Calculated properties

compound & system & method & remark & Bader charge of that O [e] \\
\hline
O interstitial in low-density amorphous InGaZnO$_{4}$ (5.53 g/cm³) & charge -1, with O bonded to Zn at 1.95 Å, Zn at 1.98 Å, In at 2.18 Å, In at 2.25 Å & r²SCAN & a learned potential made the glass & -1.25 \\
interstitial O in a non-crystalline In-Ga-Zn mixed oxide (In:Ga:Zn = 3:1:1 by moles of metal) & charge state -1, O–Ga bond length 1.90 Å, O–In bond lengths 2.15 and 2.24 Å & r²SCAN & a learned potential made the glass & -1.07 \\
interstitial O in amorphous Ga-Zn oxide (Ga:Zn = 5:1) & charge -1, with O bonded to Ga at 1.89 Å, Ga at 1.90 Å, Ga at 2.16 Å & r²SCAN & a learned potential made the glass & -1.24 \\